First-principles data

## (1 0 1)-oriented Mg4Pd5Au surface (P4/mmm, No. 123), 12.6 Å thin film
r2SCAN results
surface energy: 1.46 J/m2

## (1 1 0)-oriented AuAgSb surface (F-43m, No. 216), 9.1 Å thin film
PBEsol results
surface energy: 0.62 J/m2

## (0 0 1)-oriented NbNi2 surface (I4/mmm, No. 139), 7.8 Å thin film
LDA results
remark: doubtful: it includes the strain energy of another functional's geometry
surface energy: 2.83 J/m2

## (1 1 0)-oriented Co2GaGe surface (Fm-3m, No. 225), 8.1 Å thin film
HSE12s results
remark: doubtful: it includes the strain energy of another functional's geometry
surface energy: 0.17 J/m2

## (1 0 0)-oriented Sc5GeTe4 surface (I4/m, No. 87), 4.6 Å thin film
HSE06 results
remark: doubtful: it includes the strain energy of another functional's geometry
surface energy: 0.75 J/m2

## (10-10)-oriented Ca2Mg3Ag surface (P63/mmc, No. 194), 15.8 Å thin film
HISS results
remark: doubtful: it includes the strain energy of another functional's geometry
surface energy: 0.67 J/m2

## A-type Y2O3 (P-3m1), (10-11) surface, 16.6 Å film
r2SCAN results
surface energy: 2.07 J/m2
lab value: Y2O3 (cubic, Ia-3): mean surface energy = 1.66 J/m² (surface enthalpy)

## (0 0 1)-oriented WMo2O6 surface (P42/mnm, No. 136), 16.2 Å thin film
r2SCAN+rVV10 results
surface energy: 1.46 J/m2

## (0 0 1)-oriented HfGa2-type TiAl2 surface, 12.1 Å thin film
MACE-MPA-0 (machine-learned potential) results
surface energy: 1.67 J/m2

## (1 1 0)-oriented MgAgAs-type LuPtSb surface, 11.4 Å thin film
PBEsol results
surface energy: 1.36 J/m2

## (1 1 0)-oriented CaIr2Sn2 surface (P4/nmm, No. 129), 4.4 Å thin film
r2SCAN results
surface energy: 0.92 J/m2

## (0 1 0)-oriented BaIr2Sn2 surface (Fddd, No. 70), 8.6 Å thin film
r2SCAN+D3(BJ) results
surface energy: 1.26 J/m2